DFT results

crystal & symmetry & case & theory & remark & result \\
\hline
CsCuSe & Cmcm & (100) surface plane, 8.2 Å slab & HISS+SOC & - & ionization potential 3.8 eV \\
ordered Ba0.5Ca1.5WO3F4 & P1 & - & PET-OMAD-S (machine-learned potential) & doubtful: the cell and its end members may not have kept one structure & energy of mixing from Ba2WO3F4 and Ca2WO3F4 in the Cc structure -12.43 meV/atom \\
AgCu2O4 & C2/c & - & HISS & - & density of states within about 0.4 eV of the Fermi level 0.181 states/eV per atom \\
V (vanadium) & Fd-3m & (111) surface plane, 9.9 Å slab & AM05 & - & density of states within about 0.2 eV of the Fermi level 0.986 states/eV per atom \\
RhPt2Al3 & - & (110) film, about 8 Å thick, with Ti for the outermost Al & HSE06 hybrid DFT & - & density of states within about 0.2 eV of the Fermi level 0.271 states/eV per atom \\
CaSb7Te6 & Pm & short dopant–dopant distance & DFT (PBEsol) & doubtful & interaction energy of the pair (negative for attraction) 0.167 eV \\
Ba2SnTiO6 & Fm-3m & - & MACE-MPA-0 (machine-learned potential) & - & volume 14 Å³ per atom \\
Co2PtNi3 & R-3m & (0001) surface plane, 12.4 Å slab & HSE06 hybrid DFT & - & calculated band gap 0.0 eV \\
Li2CaGe & Fm-3m & (110) surface plane, 13.9 Å slab & SCAN+rVV10 & - & calculated band gap 0.0 eV \\
TaNiGa & - & (110) slab, ca. 12 Å thick, outermost gallium exchanged for tin & HSE06 hybrid DFT & - & work function 4.1 eV \\
ordered YTe0.5S0.5 & R3m & P on the Te site, 1 of 13 replaced & r2SCAN meta-GGA & doubtful: the average over energy may be far from the value at the Fermi level itself, and can even change the other way & density of states within about 0.4 eV of the Fermi level 0.217 states/eV per atom \\
Ti2Pt2InBi & Fdd2 & Ag on the Pt site, 1 of 8 replaced & HSE06 hybrid DFT & - & calculated gap between filled and empty levels 0.661 eV; net spin moment of the cell 1 μB; largest spin moment on one atom 0.911 μB \\
RuS & - & neutral S vacancy in a sheet, 36-atom cell & DFT (PBEsol) & - & work function 4.9 eV \\
CsAsS3 & Immm & - & PET-MAD-S 1.6 (machine-learned potential) & - & bulk modulus 10 GPa \\
chalcopyrite silver indium sulfide & I-42d & Ti on the In site, 1 of 10 replaced & DFT-LDA & doubtful: the moment doesn't fit the electron count, so bands are partly filled on this k-mesh & net spin moment of the cell 0.750 μB; largest spin moment on one atom 0.553 μB \\
Zr4Ag & I4/mmm & neutral Zr antisite on the Ag site, 25-atom supercell, Zr-rich conditions & OFR2 & doubtful: it includes the strain energy of another functional's geometry & defect formation energy 1.1 eV \\